{"compound": "Zr2O(PO4)2", "space_group": "Cmce", "method": "r2SCAN", "nearest neighbours (P–O) [Å]": 1.51, "nearest neighbours (Zr–O) [Å]": 1.94}